First-principles data

compound, space group, case, functional, remark, calculated bandgap [eV]
orthorhombic CaLa2Pt2PdSn3 (110), Amm2, film thickness 7.9 Å, HISS, -, 0.0
rhombohedral Pt2NiAl4 (10-10), R-3m, film thickness 3.6 Å, PBEsol, -, 0.0
cubic NiBi2 (110), Pa-3, film thickness 9.2 Å, LDA, -, 0.0
triclinic Cu3AgSn2S4Se2, P1, -, HSE06, -, 0.7
monoclinic Ag3Zn3Ga2 (010), C2/m, film thickness 6.8 Å, HSE06, -, 0.0
orthorhombic Zr6Ru5Pd (001), Immm, film thickness 6.9 Å, HSE06, -, 0.0
orthorhombic V5Ge (010), Cmmm, film thickness 6.1 Å, HSEsol+SOC, -, 0.0
NbMoW12Al2, C2/m, -, AM05, -, 0.0
monoclinic WV3Se8, Cm, "2D form, 1-layer", HSE06+D3(BJ), doubtful, 0.4
trigonal NiSe (nickel selenide), P-3m1, "2D form, 1-layer", HSE06, -, 0.0
orthorhombic YNiIn2, Cmcm, -, HSE06, -, 0.0
monoclinic Ni2AlP (010), P21/c, film thickness 5.4 Å, r²SCAN, -, 0.0